Computed values

GW (G₀W₀@r2SCAN) gives ordered Mg0.25Hg0.75S (space group C2/m) a calculated E_gap of 1.40 eV.